Calculations on gold ruthenium fluoride (Au2RuF8) [P-1, triclinic] with r2SCAN+rVV10 yield an elastic constant (C24) of 8.1 GPa, an elastic constant (C25) of -6.6 GPa, an elastic constant (C26) of -7.7 GPa, an elastic constant (C34) of -1.9 GPa, an elastic constant (C35) of 3.4 GPa and an elastic constant (C36) of 0.2 GPa. With r2SCAN, we obtain for the Mn-Fe-Zn compound Mn2Fe3Zn [P4/mmm, tetragonal] an elastic constant (C11) of 302 GPa, an elastic constant (C12) of 6.6 GPa, an elastic constant (C13) of 71.8 GPa, an elastic constant (C33) of 186 GPa, an elastic constant (C44) of 82.2 GPa and an elastic constant (C66) of 12.4 GPa. With r2SCAN+rVV10, we obtain for C10H6CuN6O8 [P-1, triclinic] an elastic constant (C44) of 10.5 GPa, an elastic constant (C55) of 18.2 GPa, an elastic constant (C66) of 10.5 GPa, an elastic constant (C14) of 3.8 GPa, an elastic constant (C15) of 2.2 GPa and an elastic constant (C16) of -1.7 GPa. Calculations on CdCl2-type NiI2 [R-3m] with r2SCAN+U+rVV10 yield an elastic constant (C11) of 77.0 GPa, an elastic constant (C12) of 20.5 GPa, an elastic constant (C13) of 7.0 GPa, an elastic constant (C33) of 26.9 GPa, an elastic constant (C44) of 7.2 GPa and an elastic constant (C14) of -2.2 GPa. With r2SCAN, we obtain for the Ti-Rh-Pd compound Ti8Rh3Pd [P4/mmm, tetragonal] an elastic constant (C11) of 286 GPa, an elastic constant (C12) of 106 GPa, an elastic constant (C13) of 127 GPa, an elastic constant (C33) of 218 GPa, an elastic constant (C44) of 97.0 GPa and an elastic constant (C66) of 78.1 GPa. Calculations on C7H5NdO7S [P-1, triclinic] with r2SCAN+rVV10 yield an elastic constant (C45) of 8.8 GPa, an elastic constant (C46) of 0.5 GPa and an elastic constant (C56) of 7.5 GPa. Calculations on barium vanadium oxide (Ba2VO4) [P2_1/c, monoclinic] with r2SCAN+U yield an elastic constant (C11) of 103 GPa, an elastic constant (C12) of 44.9 GPa, an elastic constant (C13) of 47.4 GPa, an elastic constant (C22) of 145 GPa, an elastic constant (C23) of 47.9 GPa and an elastic constant (C33) of 105 GPa. With r2SCAN+rVV10, we obtain for RbKSnSeS2 [P-1, triclinic] an elastic constant (C24) of 6.2 GPa, an elastic constant (C25) of 0.7 GPa, an elastic constant (C26) of 1.0 GPa, an elastic constant (C34) of -1.1 GPa, an elastic constant (C35) of 1.1 GPa and an elastic constant (C36) of 0.7 GPa. Calculations on HgInGaTe4 [I-4] with r2SCAN+rVV10 yield an elastic constant (C11) of 46.4 GPa, an elastic constant (C12) of 25.2 GPa, an elastic constant (C13) of 24.5 GPa, an elastic constant (C33) of 44.8 GPa, an elastic constant (C44) of 23.2 GPa and an elastic constant (C66) of 25.9 GPa. Calculations on the Fe-Rh-Pt compound Fe2RhPt [P4/mmm, tetragonal] with r2SCAN yield an elastic constant (C11) of 293 GPa, an elastic constant (C12) of 153 GPa, an elastic constant (C13) of 187 GPa, an elastic constant (C33) of 302 GPa, an elastic constant (C44) of 135 GPa and an elastic constant (C66) of 145 GPa. Calculations on ordered Mg0.5Zn0.5Te [Pna2_1, orthorhombic] with r2SCAN+rVV10 yield an elastic constant (C11) of 68.5 GPa, an elastic constant (C12) of 35.9 GPa, an elastic constant (C13) of 27.6 GPa, an elastic constant (C22) of 68.5 GPa, an elastic constant (C23) of 28.9 GPa and an elastic constant (C33) of 79.5 GPa. With r2SCAN, we obtain for the Sc-Pt-Ga compound ScPt2Ga [Cmcm, orthorhombic] an elastic constant (C11) of 177 GPa, an elastic constant (C12) of 135 GPa, an elastic constant (C13) of 139 GPa, an elastic constant (C22) of 197 GPa, an elastic constant (C23) of 122 GPa and an elastic constant (C33) of 311 GPa.